First-principles data

substitutional N at the Ru site 1.3 Å below the Al-terminated RuAl(100) surface, N displaced from the lattice site after relaxation by rev-vdW-DF2 → N height above the topmost atoms of the clean surface 0.60 Å, N off-centering distance 1.85 Å, nearest-neighbor N–Al distance 1.97 Å, QTAIM charge of N -2.34 e, Δr_max (host atoms) 0.28 Å
Ga1 N1 [F-43m, No. 216], slip by 1/2[1-10] on the (111) plane, on the shuffle plane by PBEsol on r2SCAN geometries (remark: not checked against measurements) → γus (normal relaxation only) 2346 mJ/m²
acetylacetone (enol) adsorbed on Si(110), with one H on each top Si atom, coverage 0.80 per nm², reacted: C5H9O2 (with H from the surface, on Si), 1 C-H bond opened and 1 C-H bond formed by RPBE-D3//r2SCAN+rVV10 (remark: not checked against measurements; other products may be lower) → reactive adsorption energy from the gas (negative if exothermic) -0.79 eV
reaction Al(C2H5)(EtCp)* → Al(C2H5)* + (EtCp)* on Al/Co-terminated CoAl(110) by harmonic transition-state theory on optB88-vdW//rev-vdW-DF2 (remark: the same calculation in rev-vdW-DF2 missed its lab check on barriers; the saddle has no imaginary mode on a rigid slab) → log10 of the backward rate constant in site⁻¹ s⁻¹ at 300 °C and unit coverages 7.5
amorphous In-Ga-Zn-O (In:Ga:Zn = 1:3:2), O atom (neighbours Ga at 1.92 Å (which has 3 O), Zn at 2.01 Å (5 O), Zn at 2.07 Å (4 O), In at 2.26 Å (6 O); 3.02 Å from the defect) at an O vacancy holding one H (charge 0; as H on metal; the missing O was bonded to 1 In, 1 Ga and 1 Zn; nearest metals Zn at 1.8 Å, Ga at 1.8 Å, In at 2.5 Å, Ga at 3.1 Å and Zn at 3.2 Å) by r²SCAN (remark: not checked against measurements; a learned potential made the glass; this form is never the stable one in HSE06) → isotropic ¹⁷O hyperfine constant a_iso -60.4 MHz, ¹⁷O hyperfine principal value (smallest in magnitude) -50.2 MHz, intermediate-magnitude ¹⁷O A-tensor principal component -50.4 MHz, principal ¹⁷O hyperfine coupling constant of largest magnitude -80.7 MHz
pristine rhodium (111) substrate, C atom (bonded to 3 H and Si; one of 2 alike) of intact adsorbed SiMe2(NMe2)2, adsorption density 1.01 nm⁻² by r2SCAN ΔSCF on r2SCAN+rVV10 geometries (remark: its lab check passed, but had no case like this; the hole is probably overscreened in this small cell) → BE(C 1s) relative to the Fermi edge with single-line experimental calibration 284.49 eV
gas-phase dissociation InCl2(OPh) → InCl2 + OPh by ωB97M-V//ωB97X-D3(BJ) (remark: not checked against measurements) → dissociation energy at 0 K 2.21 eV
Ir(111), with a quarter layer of O in fcc hollows (2×2), after adsorbing 3.9 Cl per nm², 1.02 nm² surface cell by RPBE//r2SCAN+rVV10 (remark: r2SCAN+rVV10 missed its lab check on level shifts) → vacuum level relative to the Fermi level 6.29 eV, ΔWF vs. unmodified surface 0.86 eV
amorphous In-Ga-Zn-O (In:Ga:Zn = 10:1:1), O atom (bonded to 3 In; 3.09 Å from the defect) at interstitial H (charge +1; as a hydroxyl; nearest metals Zn at 2.4 Å, In at 2.6 Å, Ga at 2.6 Å, In at 2.7 Å and In at 2.8 Å) by r²SCAN (remark: not checked against measurements; a learned potential made the glass; without the cell's charged background, about 0.2 eV higher per unit of positive charge; with the core hole its sign may differ) → initial-state O 1s binding energy relative to the average for oxygen in the defect-free film -0.24 eV, change in the atom's initial-state O 1s binding energy on introducing the defect 0.06 eV
reaction Ni(iPr-amd)* → Ni* + iPr-amd* on Ni-terminated δ-Ni2Si(100) (axes b < a < c), iPr-amd: N,N'-diisopropylacetamidinate by RPBE//rev-vdW-DF2 → Ea from the adsorbed reactant 0.19 eV
V [Im-3m, No. 229] by RPBE (remark: has imaginary modes) → change in equilibrium volume relative to rev-vdW-DF2 4.6 %
pristine Ru(0001) slab, band of the symmetric Ru-O stretch of OH bonded to three Ru (mixed with the skeletal bend at Ru bonded to O and 9 Ru; one mode per cell) at the reacting site after the step H2O → OH* + H* (H2O dissociates at a bond to H), cell area 1.0 nm² by r2SCAN+rVV10 (remark: not checked against measurements; the product may have lower forms) → surface-normal component of the infrared intensity per cell 2.4 km/mol
Hf1 O2 [P42/nmc, No. 137], oxygen-site phosphorus by HSE (remark: this charge state isn't settled) → shortest P–O bond length, q = +7 1.65 Å, displacement of P from the lattice site in charge state +7 1.62 Å, shortest P–Hf bond length, q = -1 2.39 Å, displacement of P from the lattice site in charge state -1 0.34 Å
monoclinic ZrO2, space group P21/c, with Ga on 6.25% and Nb on 6.25% of cation sites, zero pressure, one Zr28Ga2Nb2O64 SQS by HSE06 on r2SCAN+rVV10 geometries (remark: not checked against measurements) → offset of the highest occupied level from that of the polar Pca2_1 phase, aligned at the anions 0.03 eV, conduction band minimum relative to that of the polar Pca21 phase (aligned at the anions) -0.09 eV
clean (111) surface of copper, reaction [C4H10O3P]* + Ru(dmbd)(CO)3 → [C4H10O3P]Ru(dmbd)(CO)2* + CO (Ru(dmbd)(CO)3 = tricarbonyl(2,3-dimethylbutadiene)ruthenium) at a full inhibitor layer of butylphosphonic acid (bound by BuPO3H2 → PC4H10O3* + ½ H2; 5.4 per nm²), in-plane cell area 1.48 nm², pressure of the gas 10 Pa by transition-state theory on rev-vdW-DF2//r2SCAN+rVV10 (remark: not checked against measurements; from a constrained structure, not a true saddle; with estimated vibrations) → log10 of the forward rate constant from the adsorbed state (s⁻¹) at 250 °C -45.4
Al1 N1 [P63mc, No. 186], ordered Fe-for-Al substitution (1 per 8 Al sites), wurtzite, charge-neutral Al7FeN8 supercell, space group P3m1, (10-10)[-12-10] shear, other stress components relaxed by r²SCAN → true shear stress τ at γ = 21% 18.1 GPa, true shear stress τ at γ = 22.9% 18.3 GPa, true shear stress τ at γ = 24.5% 18.2 GPa, true shear stress τ at γ = 26.2% 17.6 GPa, true shear stress τ at γ = 28% 16.2 GPa
3C-SiC, carbon-site erbium by r2SCAN with HSE06 band edges (remark: a lower state may be missing; a charge may not be stable; this method missed its lab check; 4f levels left out) → ε(2+/+) − Ev 1.77 eV, Ec − ε(2+/+) 0.45 eV, ε(+/0) − Ev 1.89 eV, Ec − ε(+/0) 0.34 eV; vs expt.: SiC (4H, P63mc): defect level above the valence band = 0.75 eV (for Er, donor, DLTS); SiC (6H, P63mc): defect level above the valence band = 0.78 eV (for Er, donor, DLTS)
N migration toward the interior of Al3Sc at its Al/Sc-terminated (111) facet, 1.1 × 10¹⁴ N atoms/cm², migration from the most favorable site no deeper than 2.15 Å to the most favorable one 2.15–4.3 Å deep by rev-vdW-DF2 + harmonic transition-state theory (remark: not checked against measurements) → log₁₀ k (T = 200 °C, k in s⁻¹) -1.6, log₁₀ k (T = 300 °C, k in s⁻¹) 0.9, log₁₀ k (T = 400 °C, k in s⁻¹) 2.7
gas-phase reaction Si(NC4H8)(OMe)3 → Si(OMe)3 + NC4H8, NC4H8: pyrrolidino by a collision-limit estimate on CCSD(T)//PBE0-D3(BJ) (remark: not checked against measurements) → log10(k∞,max/s⁻¹) at 200 °C -27.2, log10(k∞,max/s⁻¹) at 300 °C -18.9, log10(k∞,max/s⁻¹) at 400 °C -13.1
hexagonal La2O3 [P-3m1, No. 164], interstitial tungsten atom, chemical potentials referenced to the elemental phases by HSE (remark: a lower state may be missing; an unsure finite-size correction; a hybrid suits this metal reservoir poorly; not checked against measurements) → E_f(q = +6, EF = E_VBM) -11.80 eV
elementary step CH2NH2* + * → CH2NH* + H* on Mo(321) by r2SCAN+rVV10//rev-vdW-DF2 (remark: the same calculation in rev-vdW-DF2 missed its lab check) → Ea from the adsorbed reactant 1.01 eV
aqueous Sc(OH)2(H2O)-OSc(OH)2(H2O) + HCl reaction (Sc–O cleavage, Sc2O3 cluster model), 1 M pre-complexed etchant, +3 explicit H2O, new metal-ligand bond forms first by LC-ωPBE-D3(BJ)/SMD//B3LYP-D4 (remark: this method missed its lab check; the metal has fewer neighbors than in many solids, so may react far more easily than its film; the metal may hold too few waters; ωB97M-V's barriers on metals are below measured ones; forms with a further bridge, which can be much lower, were left out) → activation free energy at 25 °C (largest rise from the reactants or any earlier minimum) 62.8 kJ/mol, decadic logarithm of the Eyring–Polanyi rate per bond in s⁻¹ at 25 °C with the pre-formed etchant complex at 1 mol dm⁻³ 1.8
OH-terminated amorphous Ta2O5 (4.7 OH nm⁻²), reaction O-H* + Ru(EtCp)(dmpd) → O-Ru(EtCp)* + Hdmpd (Ru(EtCp)(dmpd) = (2,4-dimethylpentadienyl)(ethylcyclopentadienyl)ruthenium), 1.27 nm² supercell by HSE06-D3(BJ)//r2SCAN+rVV10 (remark: r2SCAN+rVV10 missed its lab check on barriers; a lower path may exist; one patch of a glass that a learned potential made; the saddle may be that of another motion; the slab has a lower form) → activation energy Ea referenced to the adsorbed state 0.79 eV, apparent barrier (transition state vs. separated reactants) -0.89 eV
splitting of the Ta–N bond of TaO(OH)2-NHTaO(OH)2 (a molecular model of the oxidised surface of tantalum nitride) on reaction with H3PO4 in water, explicit solvation by 3 further H2O, 1 mol dm⁻³ etchant, mechanism in which the metal first coordinates the new ligand by LC-ωPBE-D3(BJ)/SMD//B3LYP-D4 (remark: this method missed its lab check; the metal has fewer neighbors than in many solids, so may react far more easily than its film; the metal may hold too few waters; ωB97M-V's barriers on metals are below measured ones; forms with a further bridge, which can be much lower, were left out) → Δ‡G at 25 °C (greatest increase from the reactants or any preceding local minimum, counting those off the path) 74.1 kJ/mol, log10 of the Eyring rate constant per bond (s⁻¹) at 25 °C and 1 M etchant -0.2